Q: What does r2SCAN give for PtAu2Zn (I-4m2)?
A: The lattice constant a is 4.027 Å and the lattice constant c is 7.874 Å.